compound & symmetry & case & functional & remark & result \\
\hline
Si7B5C7 & Cm, #8 & neutral silicon vacancy, Si-rich conditions & r2SCAN meta-GGA & - & formation energy E_f 6.13 eV \\
Ga2P2HF & Pmn21, #31 & - & r2SCAN+rVV10 & - & ρ 3.46 g/cm3; E_coh 3.60 eV/atom \\
TiGe23N32 & R-3m & - & r2SCANh & - & net spin moment 0.00 μB per atom \\
Li3In3SiTe4Se4 & P-4, #81 & (100) face & r2SCAN+rVV10 & - & surface energy 0.58 J m⁻² \\
ZnPSe2S & C2/m, #12 & (11-2) face & r2SCAN meta-GGA & - & surface energy 0.12 J m⁻² \\
Cd2Be3Se4S & P1, #1 & - & r2SCAN+rVV10 & - & net spin moment 0.00 μB per atom \\
Pt2BiSb & P-6m2, #187 & - & r2SCAN+rVV10 & - & ΔHf -0.33 eV/atom \\
BiScSnO6 & P321, #150 & (10-10) face & r2SCAN+rVV10 & about 0.5 eV less on a face of like energy & electron affinity (semilocal DFT) 6.21 eV; semilocal ionisation potential IP = E_vac − EV 7.99 eV \\
PdCu5Sb3 & Pmmn, #59 & - & DFT-LDA & - & modulus of rigidity 42 GPa; modulus of elasticity in tension 113 GPa \\
barium oxyapatite (Ba10O(PO4)6) & - & - & r2SCAN meta-GGA & - & bulk modulus K 61 GPa \\
HfZrN2IBr & P21/m, #11 & (001) face & r2SCAN meta-GGA & - & surface energy 0.02 J m⁻² \\
NaAcTeSe & R3m, #160 & neutral selenium vacancy & r2SCAN+rVV10 & - & total magnetic moment change ΔM upon vacancy formation 0.00 μ_B \\